First-principles data

formula, space group, case, functional, remark, result
4H-silicon carbide, "P6_3mc, #186", "complex of fluorine on the carbon site and germanium on the silicon site (F_C–Ge_Si), polytype: 4H, defect charge: 0, total spin: 1/2, Si site: hexagonal, C site: quasi-cubic, approx. defect point group: C1", hybrid DFT (HSE06), -, N↑ − N↓ summed over all C atoms 0.27 electrons; N↑ − N↓ summed over all F atoms 0.02 electrons; N↑ − N↓ summed over all Ge atoms 0.01 electrons; N↑ − N↓ summed over all Si atoms 0.71 electrons
"polar orthorhombic ZrO2 whose cation sites are 3.12% La and 3.12% Sc, with 1.56% of the O sites vacant to compensate", -, "σ = 0, single SQS configuration, Zr30LaScO63", DFT (LDA), not checked against measurements, average high-frequency dielectric constant ε∞ 5.46